Calculated properties

| Formula | System | Method | Remark | Result |
|---|---|---|---|---|
| reaction Ru(chd)(CO)3* → Ru(CO)3* + chd* on Ru(10-15) | chd: 1,3-cyclohexadiene | harmonic transition-state theory on RPBE//rev-vdW-DF2 | it probably has a faster way to split; DFT didn't follow the whole path | log10 of the forward rate constant in s⁻¹ (200 °C) 5.6; log10 of the forward rate constant in s⁻¹ (300 °C) 6.9; log10 of the forward rate constant in s⁻¹ (400 °C) 7.9; log10 of the backward rate constant in s⁻¹ (300 °C, per site at unit coverages) -12.6; log10 of the reaction probability per collision from the gas (300 °C) -2.1 |
| CH₃CN + O → CH₂CN + OH reaction with all species adsorbed on Mo(110) | - | harmonic transition-state theory on rev-vdW-DF2 | this method missed its lab check on barriers | log10 of the forward rate constant in s⁻¹ (200 °C, per site at unit coverages) -5.6; log10 of the forward rate constant in s⁻¹ (300 °C, per site at unit coverages) -2.4; log10 of the forward rate constant in s⁻¹ (400 °C, per site at unit coverages) -0.1; log10 of the backward rate constant in s⁻¹ (300 °C, per site at unit coverages) 9.4 |
| reaction IrO(cod)* → Ir(cod)* + O* on Ir(111) | cod: 1,5-cyclooctadiene | harmonic transition-state theory on r²SCAN+rVV10//rev-vdW-DF2 | the same calculation in rev-vdW-DF2 missed its lab check on barriers | log10 of the forward rate constant in s⁻¹ (200 °C) 12.2; log10 of the forward rate constant in s⁻¹ (300 °C) 12.4; log10 of the forward rate constant in s⁻¹ (400 °C) 12.5; log10 of the backward rate constant in s⁻¹ (300 °C, per site at unit coverages) 9.5 |
| Mo(C₆H₆)* → Mo* + C₆H₆* on Si-terminated MoSi₂(112) in its tetragonal structure | - | harmonic transition-state theory on optB88-vdW//rev-vdW-DF2 | the same calculation in rev-vdW-DF2 missed its lab check on barriers; only an estimate, as no saddle converged | log10 of the forward rate constant in s⁻¹ (200 °C) -6.2; log10 of the forward rate constant in s⁻¹ (300 °C) -2.7; log10 of the forward rate constant in s⁻¹ (400 °C) -0.2; log10 of the backward rate constant in s⁻¹ (300 °C, per site at unit coverages) 11.3 |
| surface dissociation step AlFI₂* + * → AlFI* + I* on Al/Ni-terminated NiAl(110) | - | harmonic transition-state theory on RPBE//rev-vdW-DF2 | a bond is so stretched that an adsorbate may be little more than its pieces | log10 of the forward rate constant in s⁻¹ (200 °C) 11.4; log10 of the forward rate constant in s⁻¹ (300 °C) 11.6; log10 of the forward rate constant in s⁻¹ (400 °C) 11.7 |
| reaction RhCp(CO)2* → Rh(cyclo[CCHCHCHCH])(CO)2* + H* on Rh(111) precovered with 12.7 H per nm² | slab area 1.57 × 10⁻¹⁴ cm² per cell | harmonic transition-state theory on RPBE//rev-vdW-DF2 | may be too fast, as any rise to the separated fragments isn't counted | log10 of the forward rate constant in s⁻¹ (200 °C) -0.7; log10 of the forward rate constant in s⁻¹ (300 °C) 1.7; log10 of the forward rate constant in s⁻¹ (400 °C) 3.4; log10 of the reaction probability per collision from the gas (300 °C, if the layer doesn't block it) -11.1 |
| elementary step Ir(CH₂CHCH₂)(CO)₃* → Ir(CO)₃* + CH₂CHCH₂* on IrAl(110) with mixed Al/Ir termination | - | harmonic transition-state theory on r²SCAN+rVV10//rev-vdW-DF2 | the same calculation in rev-vdW-DF2 missed its lab check on barriers | log10 of the forward rate constant in s⁻¹ (200 °C) 8.2; log10 of the forward rate constant in s⁻¹ (300 °C) 9.2; log10 of the forward rate constant in s⁻¹ (400 °C) 9.9; log10 of the backward rate constant in s⁻¹ (300 °C, per site at unit coverages) 4.2; log10 of the reaction probability per collision from the gas (300 °C) 0.0 |
| the reaction H2O* → OH* + H* on Si-terminated CoSi2(111) precovered with 16.1 Si per nm² | 1.12 nm² cell | harmonic transition-state theory on optB88-vdW//rev-vdW-DF2 | the same calculation in rev-vdW-DF2 missed its lab check on clean surfaces' barriers | log10 of the forward rate constant in s⁻¹ (200 °C) 8.6; log10 of the forward rate constant in s⁻¹ (300 °C) 8.9; log10 of the forward rate constant in s⁻¹ (400 °C) 9.1; log10 of the backward rate constant in s⁻¹ (300 °C, per site at unit coverages) -1.7; log10 of the reaction probability per collision from the gas (300 °C) -3.4 |
| surface decomposition of SiHCH₃* to SiCH₃* + H* on the Si termination of Mo₃Si(110) | - | harmonic transition-state theory on r²SCAN+rVV10//rev-vdW-DF2 | the same calculation in rev-vdW-DF2 missed its lab check on barriers | log10 of the forward rate constant in s⁻¹ (200 °C) 11.0; log10 of the forward rate constant in s⁻¹ (300 °C) 11.5; log10 of the forward rate constant in s⁻¹ (400 °C) 11.8 |